{"formula": "a-InGaZnO (In:Ga:Zn = 3:2:1)", "case": "In atom (with a share of the trapped electrons; neighbours O at 2.22, 2.23, 2.27, 2.43 and 2.58 Å; nearest metal Ga at 2.88 Å; 1.66 Å from the defect) at an O vacancy (charge 0; the missing O was bonded to 1 In and 2 Ga; nearest metals In at 1.7 Å, Ga at 1.8 Å, Ga at 2.6 Å, Ga at 3.1 Å and In at 3.8 Å)", "xc": "r2SCAN", "remark": "a learned potential made the glass", "gain of s electrons in the atom's sphere (relative to the same atom without the defect)": 0.11}
{"formula": "a-InGaZnO4 at a low density of 5.53 g/cm³", "case": "In atom (with a share of the trapped electrons; neighbours O at 2.12, 2.14, 2.15 and 2.22 Å; nearest metal In at 2.81 Å; 2.49 Å from the defect) at an O vacancy holding one H (charge -1; as H on metal; the missing O was bonded to 3 In and 1 Zn; nearest metals Zn at 2.1 Å, In at 2.3 Å, In at 2.5 Å, In at 2.5 Å and In at 2.8 Å)", "xc": "r2SCAN", "remark": "a learned potential made the glass; it may ionize in a larger cell; metals trap two of the electrons, and in HSE06 such forms are almost never as stable as charge +1", "gain of s electrons in the atom's sphere (relative to the same atom without the defect)": 0.09}
{"formula": "amorphous Ga2O3", "case": "Ga atom (with a share of the trapped electrons; neighbours O at 1.93, 1.99, 2.00 and 2.01 Å; nearest metal Ga at 2.54 Å; 2.54 Å from the defect) at interstitial H (charge -1; as a hydroxyl; nearest metals Ga at 2.4 Å, Ga at 2.5 Å, Ga at 2.7 Å, Ga at 2.7 Å and Ga at 2.8 Å)", "xc": "r2SCAN", "remark": "a learned potential made the glass; metals trap two of the electrons", "gain of s electrons in the atom's sphere (relative to the same atom without the defect)": 0.05}
{"formula": "a-InGaZnO (In:Ga:Zn = 2:1:3)", "case": "Zn atom (with a share of the trapped electrons; neighbours O at 1.96, 1.96 and 1.97 Å; H at 1.61 Å; nearest metal Zn at 2.83 Å; 1.61 Å from the defect) at an O vacancy holding one H (charge -1; as H on metal; the missing O was bonded to 2 In and 2 Zn; nearest metals Zn at 1.5 Å, In at 1.7 Å, Zn at 2.1 Å, In at 2.5 Å and In at 3.5 Å)", "xc": "r2SCAN", "remark": "a learned potential made the glass; it may ionize in a larger cell; metals trap two of the electrons, and in HSE06 such forms are almost never as stable as charge +1", "gain of s electrons in the atom's sphere (relative to the same atom without the defect)": 0.05}
{"formula": "a-InGaO (In:Ga = 1:1)", "case": "In atom (with a share of the trapped electrons; neighbours O at 2.12, 2.14, 2.20 and 2.25 Å; H at 1.80 Å; nearest metal In at 3.10 Å; 1.8 Å from the defect) at an O vacancy with one H 2.6 Å away (charge -1; as H on metal; the missing O was bonded to 2 In and 1 Ga; the metals nearest to the vacant site are Ga at 1.6 Å, In at 1.9 Å, In at 2.0 Å, Ga at 3.6 Å and In at 3.7 Å)", "xc": "r2SCAN", "remark": "a learned potential made the glass; metals trap two of the electrons, and in HSE06 such forms are almost never as stable as charge +1", "gain of s electrons in the atom's sphere (relative to the same atom without the defect)": 0.06}
{"formula": "a-InGaO (In:Ga = 2:1)", "case": "Ga atom (with a share of the trapped electrons; neighbours O at 1.84, 1.86 and 1.94 Å; nearest metal In at 2.58 Å; 1.94 Å from the defect) at an O vacancy holding one H (charge -1; as H on metal; the missing O was bonded to 2 In and 2 Ga; nearest metals In at 1.9 Å, Ga at 1.9 Å, Ga at 2.1 Å, In at 2.6 Å and Ga at 3.5 Å)", "xc": "r2SCAN", "remark": "a learned potential made the glass; metals trap two of the electrons, and in HSE06 such forms are almost never as stable as charge +1", "gain of s electrons in the atom's sphere (relative to the same atom without the defect)": 0.08}
{"formula": "a-InZnO (In:Zn = 1:2)", "case": "Zn atom (with a share of the trapped electrons; neighbours O at 1.96, 2.01 and 2.04 Å; nearest metal In at 2.61 Å; 1.57 Å from the defect) at an O vacancy (charge 0; the missing O was bonded to 1 In and 3 Zn; nearest metals Zn at 1.6 Å, In at 1.6 Å, Zn at 2.2 Å, Zn at 2.8 Å and In at 3.3 Å)", "xc": "r2SCAN", "remark": "a learned potential made the glass; it may ionize in a larger cell", "gain of s electrons in the atom's sphere (relative to the same atom without the defect)": 0.05}
{"formula": "amorphous In-Zn oxide (In:Zn = 2:1)", "case": "In atom (with a share of the trapped electrons; neighbours O at 2.08, 2.22, 2.36 and 2.56 Å; nearest metal Zn at 3.11 Å; 2.16 Å from the defect) at interstitial H (charge -1; as a hydroxyl; nearest metals In at 2.2 Å, In at 2.5 Å, Zn at 2.5 Å, In at 2.9 Å and Zn at 3.2 Å)", "xc": "r2SCAN", "remark": "a learned potential made the glass; it may ionize in a larger cell; metals trap two of the electrons, and in HSE06 such forms are almost never as stable as charge +1", "gain of s electrons in the atom's sphere (relative to the same atom without the defect)": 0.23}
{"formula": "a-InGaO (In:Ga = 3:1)", "case": "In atom (with a share of the trapped electrons; neighbours O at 2.10, 2.15 and 2.21 Å; nearest metal In at 3.07 Å; 2.59 Å from the defect) at interstitial H (charge -1; as a hydroxyl; nearest metals In at 2.6 Å, In at 2.6 Å, In at 2.9 Å, In at 3.2 Å and In at 3.5 Å)", "xc": "r2SCAN", "remark": "a learned potential made the glass; metals trap two of the electrons, and in HSE06 such forms are almost never as stable as charge +1", "gain of s electrons in the atom's sphere (relative to the same atom without the defect)": 0.22}
{"formula": "amorphous In-Ga-Zn oxide (In:Ga:Zn = 1:4:1)", "case": "In atom (with a share of the trapped electrons; neighbours O at 2.10, 2.14, 2.21 and 2.57 Å; nearest metal Ga at 2.67 Å; 1.56 Å from the defect) at an O vacancy with one H 2.0 Å away (charge -1; as H on metal; the missing O was bonded to 1 In and 2 Ga; the metals nearest to the vacant site are Ga at 1.5 Å, In at 1.6 Å, Ga at 2.3 Å, Ga at 3.3 Å and Zn at 3.6 Å)", "xc": "r2SCAN", "remark": "a learned potential made the glass; metals trap two of the electrons, and in HSE06 such forms are almost never as stable as charge +1", "gain of s electrons in the atom's sphere (relative to the same atom without the defect)": 0.13}
{"formula": "a-InGaO (In:Ga = 1:5)", "case": "Ga atom (with a share of the trapped electrons; neighbours O at 1.85, 1.91 and 1.98 Å; nearest metal Ga at 2.44 Å; 4.99 Å from the defect) at interstitial H (charge -1; as a hydroxyl; nearest metals Ga at 2.6 Å, Ga at 2.6 Å, Ga at 2.7 Å, Ga at 2.8 Å and Ga at 3.0 Å)", "xc": "r2SCAN", "remark": "a learned potential made the glass; metals trap two of the electrons, and in HSE06 such forms are almost never as stable as charge +1; includes a lasting rearrangement of the glass", "gain of s electrons in the atom's sphere (relative to the same atom without the defect)": 0.09}
{"formula": "amorphous Ga-Zn oxide (Ga:Zn = 1:1)", "case": "Zn atom (with a share of the trapped electrons; neighbours O at 1.96, 2.01 and 2.13 Å; nearest metal Zn at 2.41 Å; 2.05 Å from the defect) at an O vacancy with one H 2.2 Å away (charge -1; as H on metal; the missing O was bonded to 1 Ga and 3 Zn; the metals nearest to the vacant site are Zn at 1.5 Å, Zn at 1.9 Å, Zn at 2.1 Å, Ga at 2.3 Å and Ga at 3.4 Å)", "xc": "r2SCAN", "remark": "a learned potential made the glass; the structure isn't a minimum in HSE06; metals trap two of the electrons", "gain of s electrons in the atom's sphere (relative to the same atom without the defect)": 0.07}
{"formula": "a-InGaZnO (In:Ga:Zn = 2:1:1)", "case": "In atom (with a share of the trapped electrons; neighbours O at 2.17, 2.20, 2.22, 2.24 and 2.32 Å; nearest metal In at 2.78 Å; 3.2 Å from the defect) at interstitial H (charge -1; as a hydroxyl; nearest metals In at 2.4 Å, Ga at 2.5 Å, In at 2.8 Å, In at 2.8 Å and In at 3.2 Å)", "xc": "r2SCAN", "remark": "a learned potential made the glass; it may ionize in a larger cell; metals trap two of the electrons, and in HSE06 such forms are almost never as stable as charge +1; includes a lasting rearrangement of the glass", "gain of s electrons in the atom's sphere (relative to the same atom without the defect)": 0.10}
{"formula": "a-InGaZnO (In:Ga:Zn = 10:1:1)", "case": "In atom (with a share of the trapped electrons; neighbours O at 2.16, 2.17, 2.25, 2.30 and 2.39 Å; nearest metal In at 2.89 Å; 4.62 Å from the defect) at interstitial H (charge -1; as a hydroxyl; nearest metals Ga at 2.5 Å, In at 2.7 Å, In at 2.9 Å, In at 2.9 Å and In at 2.9 Å)", "xc": "r2SCAN", "remark": "a learned potential made the glass; metals trap two of the electrons, and in HSE06 such forms are almost never as stable as charge +1", "gain of s electrons in the atom's sphere (relative to the same atom without the defect)": 0.07}
{"formula": "a-InGaZnO (In:Ga:Zn = 5:1:3)", "case": "In atom (with a share of the trapped electrons; neighbours O at 2.14, 2.23, 2.23 and 2.32 Å; nearest metal In at 2.97 Å; 1.98 Å from the defect) at an O vacancy holding one H (charge -1; as H on metal; the missing O was bonded to 3 In and 1 Zn; nearest metals In at 1.6 Å, In at 2.0 Å, Zn at 2.1 Å, In at 2.7 Å and In at 3.4 Å)", "xc": "r2SCAN", "remark": "a learned potential made the glass; it may ionize in a larger cell; metals trap two of the electrons, and in HSE06 such forms are almost never as stable as charge +1", "gain of s electrons in the atom's sphere (relative to the same atom without the defect)": 0.09}
{"formula": "a-InGaZnO (In:Ga:Zn = 4:1:1)", "case": "In atom (with a share of the trapped electrons; neighbours O at 2.18, 2.22, 2.24 and 2.45 Å; nearest metal Ga at 2.68 Å; 1.72 Å from the defect) at an O vacancy holding one H (charge -1; as H on metal; the missing O was bonded to 1 In and 2 Ga; nearest metals Ga at 1.6 Å, In at 1.7 Å, Ga at 2.1 Å, In at 3.5 Å and In at 3.6 Å)", "xc": "r2SCAN", "remark": "a learned potential made the glass; it may ionize in a larger cell; metals trap two of the electrons, and in HSE06 such forms are almost never as stable as charge +1", "gain of s electrons in the atom's sphere (relative to the same atom without the defect)": 0.17}
{"formula": "amorphous In-Ga-Zn oxide (In:Ga:Zn = 1:3:6)", "case": "Ga atom (with a share of the trapped electrons; neighbours O at 1.88, 1.92 and 1.93 Å; nearest metal Zn at 2.51 Å; 1.66 Å from the defect) at an O vacancy holding one H (charge -1; as H on metal; the missing O was bonded to 1 In, 1 Ga and 2 Zn; nearest metals Zn at 1.5 Å, Ga at 1.7 Å, Zn at 2.0 Å, In at 2.6 Å and Ga at 3.5 Å)", "xc": "r2SCAN", "remark": "a learned potential made the glass; metals trap two of the electrons, and in HSE06 such forms are almost never as stable as charge +1", "gain of s electrons in the atom's sphere (relative to the same atom without the defect)": 0.09}
{"formula": "a-GaZnO (Ga:Zn = 2:1)", "case": "Zn atom (with a share of the trapped electrons; neighbours O at 1.89, 1.98 and 2.48 Å; nearest metal Ga at 2.30 Å; 4.29 Å from the defect) at an O vacancy holding one H (charge -1; as H on metal; the missing O was bonded to 3 Ga; nearest metals Ga at 1.5 Å, Ga at 2.0 Å, Zn at 2.7 Å, Ga at 2.8 Å and Zn at 3.4 Å)", "xc": "r2SCAN", "remark": "a learned potential made the glass; metals trap two of the electrons", "gain of s electrons in the atom's sphere (relative to the same atom without the defect)": 0.19}
{"formula": "amorphous In-Zn oxide (In:Zn = 5:1)", "case": "In atom (with a share of the trapped electrons; neighbours O at 2.13, 2.19 and 2.36 Å; nearest metal Zn at 2.66 Å; 3.1 Å from the defect) at interstitial H (charge -1; as a hydroxyl; nearest metals Zn at 2.3 Å, Zn at 2.6 Å, In at 2.7 Å, In at 2.7 Å and In at 3.0 Å)", "xc": "r2SCAN", "remark": "a learned potential made the glass; it may ionize in a larger cell; metals trap two of the electrons, and in HSE06 such forms are almost never as stable as charge +1; includes a lasting rearrangement of the glass", "gain of s electrons in the atom's sphere (relative to the same atom without the defect)": 0.24}